Computed values

Formula, System, Theory, Remark, In 3d binding energy relative to the average for indium in the defect-free film [eV]
a-InGaZnO4 at a low density of 5.53 g/cm³, "In atom (neighbours O at 2.11, 2.17, 2.18 and 2.27 Å; H at 1.81 Å; nearest metal Zn at 3.00 Å; 1.81 Å from the defect) at an O vacancy holding two H (charge 0; as two H on metals; the missing O was bonded to 4 In; nearest metals In at 2.1 Å, In at 2.3 Å, In at 2.3 Å, In at 2.5 Å and Zn at 3.5 Å)", HSE06 ΔSCF on r2SCAN geometries, not checked against measurements; a learned potential made the glass; the structure isn't a minimum in HSE06, 0.06